DFT results

dicobalt hexacarbonyl tert-butylacetylene adsorbed on Si(100)-(2×1), with one OH and one H on each dimer, and every OH on the same side of the row, coverage 0.42 per nm², intact; r2SCAN+rVV10; deformation energy of the surface: 0.06 eV; deformation energy of the adsorbate: 0.01 eV; interaction energy of the deformed adsorbate and surface: -0.84 eV; nonlocal dispersion term of the adsorption energy: -0.53 eV
Sr(C5Me5)2 adsorbed on α-cristobalite SiO2(101) with 4.9 single silanols per nm², coverage 0.61 per nm², intact; r2SCAN+rVV10 (remark: at best metastable, as a reacted form is lower in r2SCAN+rVV10); deformation energy of the surface: 0.43 eV; deformation energy of the adsorbate: 0.64 eV; interaction energy of the deformed adsorbate and surface: -2.45 eV; nonlocal dispersion term of the adsorption energy: -0.79 eV